According to r²SCAN+rVV10, wz-AlN:B,Lu with 4.17% B and 4.17% Lu as percentages of all cation sites (zero pressure, one Al<sub>44</sub>B<sub>2</sub>Lu<sub>2</sub>N<sub>48</sub> SQS, single-domain state) (remark: not checked against measurements) has an elastic constant C<sub>11</sub> of 390 GPa, an elastic constant C<sub>12</sub> of 141 GPa, an elastic constant C<sub>13</sub> of 115 GPa, an elastic constant C<sub>33</sub> of 369 GPa and an elastic constant C<sub>44</sub> of 117 GPa.

At the transition-state theory on optB88-vdW//r²SCAN+rVV10 level, the reaction RuCpEt(CO)2 → Ru(C5H5)Et(CO)* + CO (RuCpEt(CO)2 = dicarbonyl(cyclopentadienyl)(ethyl)ruthenium) on amorphous Ta2O5 with 4.7 OH per nm² (1.27 nm² cell, gas at 10 Pa) (remark: r2SCAN+rVV10 missed its lab check on sticking probabilities; one patch of a glass that a learned potential made; the saddle may be that of another motion; the slab has a lower form; with estimated vibrations) shows a log10 of the net rate per site in s⁻¹ at 150 °C, ignoring competing reactions of -12.6, a log10 of the net rate per site in s⁻¹ at 250 °C, ignoring competing reactions of -10.3, a log10 of the net rate per site in s⁻¹ at 350 °C, ignoring competing reactions of -8.9 and a log10 of the net rate per site in s⁻¹ at 450 °C, ignoring competing reactions of -7.9.

At the r²SCAN-D4//ωB97X-D3(BJ) level, gaseous MoF2(OH)⁻ (triplet, anion of: difluoro(hydroxo)molybdenum) (remark: a ground state's spin is unsure) shows a ΔE<sub>el</sub>(triplet → quintet) of -0.03 eV.

According to r²SCAN+rVV10, the etch step (*O)3Hf(OH) + HF(g) → (*O)3HfF + H2O(g) (HF replacing OH; Hf in place of the reacting Si atom) on α-cristobalite SiO2(101) with 4.9 single silanols per nm² (1.63 nm² cell) has a highest occupied level of the slab relative to the vacuum level before reaction of -8.21 eV, an energy of the lowest unoccupied state of the initial slab, referenced to vacuum of -1.62 eV, an E<sub>HOMO</sub> of the reacted slab (E<sub>vac</sub> = 0, any gas product removed) of -8.24 eV and a vacuum-aligned lowest unoccupied level of the product slab, free of gaseous products of -1.60 eV.